Within r2SCAN+rVV10, In₂Te₂Se (I4₁md, #109) is found to have a band centre from the valence band top (filled shells, Te 5p) of -2.21 eV, an electrons per atom (filled shells, Se 4p) of 4.6 and a band centre from the valence band top (filled shells, Se 4p) of -1.92 eV.
C₁₄H₁₂B₂F₈N₂O₂ (P2₁/c, #14) was studied in r2SCAN+rVV10, where its nearest neighbours (C–H) equals 1.08 Å, its nearest neighbours (C–O) equals 1.22 Å, its nearest neighbours (C–N) equals 1.34 Å, its nearest neighbours (C–C) equals 1.38 Å and its nearest neighbours (B–F) equals 1.40 Å.
BaAgPoF (P4/nmm, #129) was studied in r2SCAN+rVV10, where its mean Bader charge (Ba) equals 1.55 e, its mean Bader charge (Ag) equals 0.07 e, its mean Bader charge (Po) equals -0.74 e and its mean Bader charge (F) equals -0.87 e.
LaScRh2Ga2 (P-3m1) was studied in r2SCAN, where its plasma frequency equals 3.40 eV, its rms Fermi velocity equals 3.32 ×10⁵ m/s, its resistivity times mean free path equals 15.5 ×10⁻¹⁶ Ω m², its lowest plasma frequency equals 2.44 eV, its highest plasma frequency equals 3.79 eV and its resistivity times mean free path along best axis equals 13.2 ×10⁻¹⁶ Ω m².
Within r2SCAN, Sr₂PtAg (P4/mmm, #123) is found to have a colour CIELAB (L*) of 79, a colour CIELAB (a*) of -4, a colour CIELAB (b*) of 1 and a colour CIELAB (C*) of 4.
Within r2SCAN+U+rVV10, FrTlMnCl₄ (P2₁/m, #11) is found to have a field gradient Vzz (Fr) of 7.05 ×10²¹ V/m², a field gradient's asymmetry (Fr) of 0.48, a field gradient Vzz (Tl) of 7.69 ×10²¹ V/m², a field gradient's asymmetry (Tl) of 0.51, a field gradient Vzz (Mn) of 1.32 ×10²¹ V/m² and a field gradient's asymmetry (Mn) of 0.78.
BaAg₄Sb₂ (P4₂/mnm, #136) was studied in r2SCAN, where its absorption of a small sphere in water (400 to 700 nm) equals 15 μm²/μm³ and its absorption of a small sphere in water (700 to 1350 nm) equals 4.9 μm²/μm³.
Ba₂CaPt₄In₃ (P-4m2, #115) was studied in r2SCAN, where its interband ε2 (0.5 eV) equals 72, its interband ε2 (0.75 eV) equals 37, its interband ε2 (1 eV) equals 21, its interband ε2 (1.25 eV) equals 25, its interband ε2 (1.5 eV) equals 19 and its interband ε2 (2 eV) equals 11.